Calculated properties

When the etch step (*N)3SiF + HF(g) → (*N)2SiF2 + *NH (HF breaking the Si-N back bond, with a neighbouring group of the surface as the proton's relay) on amorphous Si3N4 with 4.3 NH2 and 4.3 NH per nm² (at the Si that starts bonded to F at 1.61, N at 1.74, N at 1.74 and N at 1.75 Å, whose 1.74 Å bond breaks, 1.16 nm² cell) is calculated with r2SCAN+rVV10 (remark: one patch of a glass that a learned potential made; one site of one small amorphous model; the surface is metastable, as it has a lower form), the slab HOMO energy vs. vacuum before the reaction step is -4.72 eV and the E_LUMO (slab, before reaction, vs. vacuum) is -0.86 eV.
When the reaction GeH3SiH3(g) + H* → SiH3* + GeH4(g) (exchange with a surface group; the molecule's Si atom gives one of its own H atoms to the leaving group, and takes the surface's) at a surface Si atom on H-covered Si(110) (1.25 nm² cell) is calculated with r2SCAN+rVV10 (remark: its k-points omit Γ, so the gap may be too wide), the slab HOMO energy vs. vacuum before reaction is -5.30 eV, the pre-reaction slab LUMO (vs. vacuum) is -3.23 eV and the highest occupied level of the slab relative to the vacuum level after the reaction and removal of any gaseous product is -5.32 eV.